First-principles data

Na2ZnB6O11 (C2/c, no. 15)
functional: DFT-r2SCAN
hole mass 3° off the c-axis: 3.9 m_0
effective mass of holes at 3° to the bc-plane normal: 34 m_0
hole eff. mass (b direction): 47 m_0